DFT results

formula, case, theory, remark, Mo 3d5/2 XPS chemical shift vs. Mo bonded to 2 O and 2 Cl in MoO2Cl2 vapor [eV], Mo 3d5/2 final-state shift with respect to Mo bonded to 2 O and 2 Cl in the free MoO2Cl2 molecule [eV]
"Si0.5Ge0.5(100)-(2×1), with one Cl on each dimer atom", "Mo atom (in Cl2MoO2; bonded to 2 O and 2 Cl, and to Cl of the surface) of reacted MoO2Cl2 (turned into Cl3MoO2 (with Cl from the slab, on Si)), coverage 0.82 per nm²", r²SCAN ΔSCF on r²SCAN+rVV10 geometries, "not checked against measurements; one random arrangement of the alloy; other products may be lower; less sure, as electrons probably drifted into a level that the hole pulls down; less sure for a transition metal in a compound", -2.60, -3.54